FePt3 in P63/mmc, (0001) surface, 8.9 Å film
functional: MEAM (force field)
surface energy: 2.05 J/m2

Zr2RhNi6 in C2/m, (001) surface, 12.0 Å film
functional: SevenNet-l3i5 (machine-learned potential)
surface energy: 1.62 J/m2

InAl3BAs5 in R3m, (11-20)-oriented surface, 3.9 Å film
functional: DFT-HSE06
remark: doubtful: it includes the strain energy of another functional's geometry
surface energy: 0.43 J/m2

ScPd4Au5 in P-1, (001)-oriented surface, 18.2 Å film
functional: DFT-PBEsol
surface energy: 1.51 J/m2